compound	case	method	remark	ΔE_B(In 1s, initial state) with respect to the pristine-film In average [eV]	In 1s binding energy shift without final-state effects, relative to the same atom in the absence of the defect [eV]
underdense amorphous InGaZnO4 of density 5.53 g/cm³	In atom (bonded to 5 O; 3.77 Å from the defect) at interstitial H (charge -1; as a hydroxyl; nearest metals Ga at 2.4 Å, In at 2.6 Å, In at 2.8 Å, Ga at 2.8 Å and In at 2.8 Å)	r²SCAN	not checked against measurements; a learned potential made the glass; the structure isn't a minimum in HSE06; metals trap two of the electrons, and in HSE06 such forms are almost never as stable as charge +1; includes a lasting rearrangement of the glass; without the cell's charged background, about 0.2 eV higher per unit of positive charge; with the core hole its sign may differ	-0.33	-0.25